Computed values

CrCl3, sheet; DFT (PBE); ionization potential: 6.54 eV
Hf1 O4 Zr1 (space group P2_1/c), (001) surface, d_slab = 8.0 Å; DFT (PBEsol); ionization potential: 6.38 eV
I3 Sb1, two-dimensional crystal; WC; ionization potential: 6.29 eV
MgZnSe2 (space group P3m1), (11-20) surface, 6.2 Å film; PBE+D3(BJ); ionization potential: 6.01 eV
In2 S3 Sb2 Te3 (space group Cm), two-dimensional crystal, 1 layer thick; PBE0@PBE (remark: doubtful); ionization potential: 5.71 eV
BiSbTe3, sheet; PBEsol+D3(BJ); ionization potential: 5.28 eV
Ca1 F6 Sr2 (space group P-3m1), (11-20) surface, d_slab = 7.9 Å; hybrid DFT (HSE06); ionization potential: 8.13 eV
Lu1 O4 Ta1 (space group P2/c), (001) surface, d_slab = 7.9 Å; HSE06@PBE; ionization potential: 7.59 eV
Al1 Ga1 In1 N3 (space group P3m1), (11-20) surface, d_slab = 6.5 Å; DFT (PBEsol); ionization potential: 5.49 eV
Cs1 In1 O2 (space group P6_3/mmc), (11-20) surface, d_slab = 5.1 Å; LAK; ionization potential: 3.99 eV
Ag1 In1 Te2 (space group R3m), (11-20) surface, d_slab = 6.6 Å; revPBE; ionization potential: 4.47 eV
β-GaS (space group P6_3/mmc), two-dimensional crystal, 4L; r2SCAN+D3(BJ); ionization potential: 6.00 eV [experiment: GaS (P63/mmc): ionisation energy 6.5 eV]
CuPt-ordered Ga2PAs, (11-20) surface, d_slab = 3.9 Å; DFT (LDA); ionization potential: 5.52 eV
As1 Ga3 Sb2 (space group Imm2), (100) surface, d_slab = 8.6 Å; DFT (r2SCAN); ionization potential: 4.90 eV
beta-Si3N4, (0001) surface, d_slab = 7.3 Å; DFT (LDA); ionization potential: 6.06 eV
Bi1 Sb1 Se1 Te2 (space group R3m), two-dimensional crystal, 1 layer thick; PBE+D3 (remark: doubtful); ionization potential: 5.15 eV
Cd1 Hg4 S5 (space group Imm2), (100) surface, d_slab = 4.2 Å; DFT (r2SCAN); ionization potential: 5.82 eV
Ga3 In1 P4 (space group Cm), (010) surface, d_slab = 3.9 Å; DFT (PBEsol); ionization potential: 5.54 eV
Ga1 N4 Sc3 (space group I4/mmm), (100) surface, d_slab = 9.0 Å; hybrid DFT (HSE06); ionization potential: 4.39 eV
Mg1 N2 Si1 (space group P3m1), (11-20) surface, d_slab = 9.3 Å; HSE06@PBE; ionization potential: 5.59 eV
Ge1 N4 Sn2 (space group P2_1/m), (010) surface, d_slab = 5.0 Å; DFT (r2SCAN); ionization potential: 5.82 eV
monoclinic Ag2CO3, (001) surface, d_slab = 14.8 Å; DFT (LDA); ionization potential: 6.39 eV
Hf1 Se2 (space group P6_3/mmc), two-dimensional crystal, 2L; DFT (LDA); ionization potential: 6.23 eV
Mg1 S1 Se1 Zn1 (space group P3m1), (11-20) surface, d_slab = 4.0 Å; RPBE+D3; ionization potential: 6.30 eV
Ga1 In1 Se2, lead dopant on an indium site in a sheet, substituted fraction x = 1/8; HSE06@PBE (remark: doubtful); ionization potential: 4.96 eV
2H-AlP, (10-10) surface, d_slab = 10.0 Å; AM05; ionization potential: 5.54 eV
In2 S1 Se1 (space group P3m1), two-dimensional crystal, 1 layer thick; PBEsol+D3(BJ) (remark: doubtful); ionization potential: 6.31 eV
In1 N2 Sc1 (space group P4/mmm), (110) surface, d_slab = 4.6 Å; hybrid DFT (HSE06); ionization potential: 4.13 eV
Ge3 O9 Sb2, silicon dopant on a germanium site in a sheet, substituted fraction x = 1/6; DFT (r2SCAN); ionization potential: 6.68 eV
Zn2SSe (space group P63mc), (10-10) surface, 10.1 Å film; PBE0@PBE; ionization potential: 6.62 eV
Bi2 Te3 (space group R-3m), two-dimensional crystal, 3L; DFT (LDA); ionization potential: 5.19 eV [experiment: Bi2 Te3 (R-3m): ionisation energy 5.3 eV (photoemission threshold)]
1T-PtSe2 (space group P-3m1), two-dimensional crystal, 1 layer thick; r2SCAN+rVV10; ionization potential: 5.97 eV